Calculated properties

formula & symmetry & system & method & remark & result \\
\hline
tetragonal Lu$_2$Ni$_2$In & P4/mbm & Mg atom occupying an In lattice site, 1 in 6 & DFT-r2SCAN & - & D(E) averaged from about 0.4 eV below to about 0.4 eV above E$_F$ 0.655 states/eV per atom \\
Nb3S4 & P63/m & Ni substituting for Nb, 1 in 12 & r2SCAN+rVV10 & - & D(E) averaged from about 0.4 eV below to about 0.4 eV above E$_F$ 0.400 states/eV per atom \\
triclinic La$_3$Zn$_8$GaIn$_3$ & P1 & far pair & HSE12 & - & D(E) averaged from about 0.4 eV below to about 0.4 eV above E$_F$ 0.309 states/eV per atom \\
orthorhombic Y$_2$Pt$_3$NiGe$_4$ & C222 & Ga atom occupying a Ge lattice site (site 2 of 3), 1 in 12 & TM & - & D(E) averaged from about 0.4 eV below to about 0.4 eV above E$_F$ 0.543 states/eV per atom \\
delafossite PtCoO$_2$ & - & Li atom occupying a Co lattice site, 1 in 7 & vdW-DF3-opt2 & - & D(E) averaged from about 0.4 eV below to about 0.4 eV above E$_F$ 0.602 states/eV per atom \\
tetragonal SnCdSe$_2$ & P4/mmm & Sb atom occupying a Cd lattice site, 1 in 8 & DFT-PBEsol & - & D(E) averaged from about 0.4 eV below to about 0.4 eV above E$_F$ 0.205 states/eV per atom \\
monoclinic MgGa$_5$ & C2/m & neutral Mg vacancy, 36-atom cell & DFT-r2SCAN & - & D(E) averaged from about 0.4 eV below to about 0.4 eV above E$_F$ 0.345 states/eV per atom \\
Ca3Ni4Si4 & I-43m & - & rMS-RPBEl & - & D(E) averaged from about 0.4 eV below to about 0.4 eV above E$_F$ 0.511 states/eV per atom \\
TaMn3 & P3m1 & Pb substituting for Ta (next to 13 Mn and 3 Ta), 1 in 9 & DFT-PBEsol & not the ground state; doubtful & D(E) averaged from about 0.4 eV below to about 0.4 eV above E$_F$ 1.278 states/eV per atom; spin polarization P close to the Fermi level -7.56 %; net μ$_{spin}$ per cell 4.078 Bohr magnetons; max. atomic spin moment m$_s$ 2.708 Bohr magnetons \\
tetragonal Ti$_4$RhCo & P4/mmm & - & DFT-HSE06 & - & D(E) averaged from about 0.4 eV below to about 0.4 eV above E$_F$ 0.487 states/eV per atom; spin polarization P close to the Fermi level 9.10 % \\
tetragonal Ta$_8$Pd & I4/mmm & - & AM05 & - & D(E) averaged from about 0.4 eV below to about 0.4 eV above E$_F$ 0.873 states/eV per atom \\
trigonal ordered Hf$_{1.5}$Ti$_{1.5}$CN$_2$ & P3m1 & Nb atom occupying a Hf lattice site (site 2 of 3), 1 in 12 & DFT-PBEsol & - & D(E) averaged from about 0.4 eV below to about 0.4 eV above E$_F$ 0.310 states/eV per atom \\
tetragonal RuIr & I4$_1$/amd & Pt atom occupying an Ir lattice site, 1 in 16 & DFT-r2SCAN & - & D(E) averaged from about 0.4 eV below to about 0.4 eV above E$_F$ 0.943 states/eV per atom \\
hexagonal Ta$_4$AlC$_3$ & P6$_3$/mmc & Au atom occupying an Al lattice site, 25% Au & TM & - & D(E) averaged from about 0.4 eV below to about 0.4 eV above E$_F$ 0.319 states/eV per atom \\
tetragonal ZrNb$_5$Au$_2$ & P$\bar{4}$m2 & - & DFT-r2SCAN & - & D(E) averaged from about 0.4 eV below to about 0.4 eV above E$_F$ 1.021 states/eV per atom; mixing enthalpy with respect to Pm$\bar{3}$n Nb$_3$Au and Pm$\bar{3}$n Zr$_3$Au -0.142 meV/atom \\
hexagonal MoCo$_6$Al & P$\bar{6}$m2 & - & DFT-r2SCAN & doubtful & D(E) averaged from about 0.4 eV below to about 0.4 eV above E$_F$ 0.890 states/eV per atom; spin polarization P close to the Fermi level -46.32 %; max. atomic spin moment m$_s$ 1.321 Bohr magnetons \\
tetragonal MoNi$_2$Si$_2$ & P4/mbm & neutral Ni antisite on the Mo site, 30-atom cell & DFT-HSE06 & - & D(E) averaged from about 0.4 eV below to about 0.4 eV above E$_F$ 0.158 states/eV per atom \\
tetragonal ScMnFe$_2$C & P4/mmm & B atom occupying a C lattice site, 1 in 8 & DFT-r2SCAN & - & D(E) averaged from about 0.4 eV below to about 0.4 eV above E$_F$ 0.717 states/eV per atom; spin polarization P close to the Fermi level -36.83 %; net μ$_{spin}$ per cell 36.67 Bohr magnetons; max. atomic spin moment m$_s$ 3.229 Bohr magnetons \\
monoclinic Sc$_6$Te$_3$SeS$_2$ & C2/m & Cl atom occupying a S lattice site, 25% Cl & r2SCAN+SOC & - & D(E) averaged from about 0.4 eV below to about 0.4 eV above E$_F$ 0.439 states/eV per atom \\
cubic FeSi & Pm$\bar{3}$m & Ag atom occupying a Fe lattice site, 12.5% Ag & DFT (LDA) & doubtful & D(E) averaged from about 0.4 eV below to about 0.4 eV above E$_F$ 0.714 states/eV per atom \\
hexagonal ScZrSnC & P$\bar{6}$m2 & neutral Zr antisite on the Sc site, 32-atom cell & DFT-r2SCAN & - & D(E) averaged from about 0.4 eV below to about 0.4 eV above E$_F$ 0.322 states/eV per atom \\
rhombohedral Sc$_4$PdZnAl$_2$ & R$\bar{3}$m & neutral Al vacancy, 32-atom cell & DFT-r2SCAN & - & D(E) averaged from about 0.4 eV below to about 0.4 eV above E$_F$ 0.644 states/eV per atom \\
tetragonal Hf$_4$NiAl & I422 & - & DFT-PBEsol & - & D(E) averaged from about 0.4 eV below to about 0.4 eV above E$_F$ 1.109 states/eV per atom \\
La3RhAg2In3 & P31m & Sn substituting for In, 1 in 9 & DFT-PBEsol & - & D(E) averaged from about 0.4 eV below to about 0.4 eV above E$_F$ 0.844 states/eV per atom \\